Computed values

At the ωB97X-D3(BJ) level, the gas-phase formation of SiH$_{3}$F and AlH$_{2}$F from SiH$_{2}$F$_{2}$ and AlH$_{3}$ via ligand exchange shows a reacting Si-F bond length in reactant 1 of 1.59 Å, a Mayer bond index for the Si-F bond that reacts in the first reactant of 1.12, a Hirshfeld charge of Si in the first reactant of 0.53 e, an Al–H interatomic distance for the bond undergoing reaction in the second reactant of 1.59 Å, a Mayer bond order of the reacting Al-H bond in the second reactant of 0.95 and a charge on the aluminum centre in the second reactant by Hirshfeld partitioning of 0.49 e.